formula; space group; case; functional; remark; result
diamond-cubic Ge; Fd-3m, no. 227; Cd_Ge, lowest-energy configuration for each charge state; DD-r²SCAN; -; "V_rel (q = 0) 10.9 Å^3; rate of change of formation energy with (001) in-plane biaxial tensile strain at charge 0 -65 meV/%; strain sensitivity of the defect formation energy under [110] uniaxial tensile stress, signed minimum over orientations (q = 0) -58 meV/%; dE_f/dε for uniaxial stress ∥ [110] (ε > 0 in tension, q = 0, max. over orientations) -6 meV/%"
the reaction N2O* → N2* + O* on Ir(111) precovered with 9.7 O per nm²; -; 1.03 nm² cell; rev-vdW-DF2; "this method missed its lab check on clean surfaces' barriers; the layer rearranges into a higher form than its reference, and a lower one may exist; the search may have missed a lower arrangement of the layer; it binds differently on the clean surface"; TS energy shift, covered minus clean surface, gas-referenced 1.05 eV
Al7BN8; Cm; Pb on B's site, an ordered alloy; DD-RSH-CAM; "spin-orbit coupling matters here, and is left out; a charge may not be stable; this method missed its lab check"; "(+/0) level relative to the valence band maximum 3.43 eV; (+/0) level's depth below the conduction band minimum 2.46 eV; (0/−) level relative to the valence band maximum 3.49 eV; (0/−) level's depth below the conduction band minimum 2.40 eV"
amorphous InGaZnO_x (In/Ga/Zn molar ratio 2/1/2); -; In atom (bonded to 5 O at 2.03 to 2.46 Å), defect-free, melt-quenched sample 6; HSE06 on r²SCAN geometries; "such values missed their lab check, which had only other elements; a learned potential made the glass"; ¹¹⁵In quadrupole coupling C_Q (eQV_zz/h) -328 MHz